Calculated properties

formula  space group  method  states at the Fermi level [per eV per atom]
LaRh2IrGa4  R-3m  r²SCAN  0.30
MgInGa2  Cmcm  r²SCAN  0.36
NbMoCo6  P-6m2  r²SCAN  0.38
MgPd9Cu2  P4/mmm  r²SCAN  1.00
CaLa3Rh  Pm-3m  r²SCAN  1.43
MgZrSn  P4/nmm  r²SCAN  0.42
Ba2RhAg  R3m  r2SCAN+rVV10  0.27
CaPd8Cu4  I4/mmm  r²SCAN  0.65
Ag3Sn  Cmcm  r²SCAN  0.25
BaYSn3  Cmcm  r²SCAN  0.46
NiRh5Se8  F-43m  r²SCAN  0.61
Ta3Ge  I-4  r²SCAN  0.61
CaZrNi10  Pmmm  r²SCAN  0.75
Ti2Pd2Pt  Cmcm  r²SCAN  0.60
Sr3Ca4Au4  Immm  r²SCAN  0.70
Ca3LaV4O12  Pm  r2SCAN+U  0.082